r2SCAN on r2SCAN+rVV10 geometries gives a freestanding (001)-oriented tetragonal HfO2 (P42/nmc) thin film with a thickness of 6 cation layers (top and bottom surfaces each with 1 HF added per 25 Å², Miller indices of the 3.6 × 3.6 × 5.2 Å cell) (remark: not checked against measurements; the film left that phase as it relaxed, and what it became depends on the search; sensitive to the arrangement of H) an absolute vacuum-level difference between the two surfaces of 0.21 eV.

LDA on r2SCAN+rVV10 geometries predicts that a freestanding (110)-oriented tetragonal ZrO2 (P42/nmc) thin film with a thickness of 6 cation layers (top and bottom surfaces each with 3 H2O added per 26 Å², Miller indices of the 3.6 × 3.6 × 5.2 Å cell) (remark: not checked against measurements; some molecules are loosely bound and turn easily; sensitive to the arrangement of H) has an absolute vacuum-level difference between the two surfaces of 0.00 eV.